{"compound": "V_N carrying 2 extra H atoms near the Si3N4 interface with the polar faces of GaN", "system": "a-Si3N4/GaN(0001) Ga-face, interface 1, 1.5 Å into the a-Si3N4", "method": "DFT-r2SCAN", "remark": "one site in one model; a metastable level in HSE06; the passivant doesn't stay bonded at the defect; the defect moves or rebonds away from this site; the same calculation in HSE06 missed its lab check", "(+3/+2) charge transition level above the VBM of GaN [eV]": 1.20}
{"compound": "an O vacancy with added H near the interface of SiO2 on the polar faces of GaN", "system": "1.4 Å into the amorphous SiO2 from interface 2, the N face, (000-1), of GaN against SiO2", "method": "DFT-r2SCAN", "remark": "one site in one model; one charge is only metastable; the passivant doesn't stay bonded at the defect; the same calculation in HSE06 missed its lab check", "(+1/0) charge transition level above the VBM of GaN [eV]": 3.52}
{"compound": "gallium vacancy in the vicinity of the interface between a pseudomorphic Al0.25Ga0.75N layer and GaN(0001)", "system": "6.2 Å into the GaN from interface 1 (Ga-face (0001) GaN against Al0.25Ga0.75N), site bonded to 4 N", "method": "HISS", "remark": "one site in one model; the same calculation in HSE06 missed its lab check", "(0/-1) charge transition level above the VBM of GaN [eV]": 1.74, "(-1/-2) charge transition level above the VBM of GaN [eV]": 2.27, "(-2/-3) charge transition level above the VBM of GaN [eV]": 2.70}
{"compound": "S on N's site with added H near the interface of Al2O3 on GaN(0001)", "system": "4.1 Å into the GaN from interface 1, the Ga face, (0001), of GaN against Al2O3", "method": "DFT-r2SCAN", "remark": "one site in one model; one charge is only metastable; its depth differs with its charge; the same calculation in HSE06 missed its lab check", "(+2/+1) charge transition level above the VBM of GaN [eV]": 3.37}